Simulation summary

Formula, Symmetry, Theory, Result
Ba5Ti3O11, Amm2, DFT-HSE06, theoretical band gap 3.70 eV
PbPdF6, R-3m, DFT-r2SCAN, shear modulus G 21 GPa; modulus of elasticity in tension 57 GPa
Rb3Bi2Br9, R3, r²SCAN+rVV10, magnetic moment 0.00 Bohr magnetons per atom
Lu3PbB, Pm-3m, DFT-r2SCAN, formation enthalpy -0.54 eV/atom
MnIr3Si2, P2_1/m, DFT-r2SCAN, formation enthalpy -0.62 eV/atom
Na5MgGeSb, P-6m2, HSE06 with spin-orbit coupling, theoretical band gap 0.11 eV
Hg5SCl4, P-1, DFT-HSE06, theoretical direct band gap 3.04 eV
NiPd2Pt, I4/mmm, DFT-PBE, mean atomic volume 14.4 A^3/atom
lithium cobalt vanadium oxide, Imma, DFT-r2SCAN, mean atomic volume 9.9 A^3/atom
Yb3O4Br, Cmcm, r²SCAN+rVV10, magnetic moment 0.38 Bohr magnetons per atom
NaCoMn2O6, Cm, r²SCAN+U, magnetic moment 0.60 Bohr magnetons per atom
Tl2BaPbTe4, I-42m, r²SCAN+rVV10, formation enthalpy -0.70 eV/atom